Computed values

Calculations on Ba4Cd2BiAsSb2 in Pm, monoclinic with r2SCAN+rVV10+SOC (remark: doubtful: it includes the strain energy of another functional's geometry) yield a formation energy per atom of -1.00 eV/atom.
Calculations on Sr2TeBr2 in R-3m, rhombohedral with MACE-MPA-0+D3(BJ) (machine-learned potential) yield a formation energy per atom of -2.14 eV/atom.
With r2SCAN+rVV10, we obtain for YAg4Zn2 in I4/mmm, tetragonal a formation energy per atom of -0.18 eV/atom.
Calculations on Ta2NbGe6 in C222, orthorhombic with SevenNet-l3i5 (machine-learned potential) yield a formation energy per atom of -0.27 eV/atom.
With LDA, we obtain for Ta5Pt in Cmmm, orthorhombic (remark: doubtful: it includes the strain energy of another functional's geometry) a formation energy per atom of -0.23 eV/atom.
Calculations on GaSi5 in P-6m2, hexagonal with r2SCAN yield a formation energy per atom of 0.63 eV/atom.
With RPA@PBEsol, we obtain for quaternary Heusler MnCoNiSn in F-43m, cubic (remark: doubtful: it includes the strain energy of another functional's geometry) a formation energy per atom of -0.20 eV/atom.
With LAK, we obtain for HfMn3CuZn in R3m, rhombohedral (remark: doubtful: it includes the strain energy of another functional's geometry) a formation energy per atom of 0.49 eV/atom.
With MS-PBEl, we obtain for ZrSn3O8 in I-42m a formation energy per atom of -1.93 eV/atom.
Calculations on Cd4SiGeO8 in F-43m, cubic with r2SCAN yield a formation energy per atom of -1.72 eV/atom.
Calculations on Bi2SSe2 in R-3m, rhombohedral with LDA yield a formation energy per atom of -0.37 eV/atom.
With LDA, we obtain for Sc4TiC4 in I4/m, tetragonal (remark: doubtful: it includes the strain energy of another functional's geometry) a formation energy per atom of -0.45 eV/atom.
Calculations on MgRhCu2 in P4/mmm, tetragonal with SCAN yield a formation energy per atom of -0.22 eV/atom.
With PBEsol, we obtain for barium thioaluminate in Cccm, orthorhombic a formation energy per atom of -1.52 eV/atom.
With HSE06, we obtain for K6Au2IBr3 in C2, monoclinic a formation energy per atom of -1.30 eV/atom.
With SevenNet-l3i5 (machine-learned potential), we obtain for BaHfPb2O6 in P4mm, tetragonal (remark: doubtful: it relaxed to a cell whose proportions differ from the given one's by over 8%) a formation energy per atom of -2.11 eV/atom.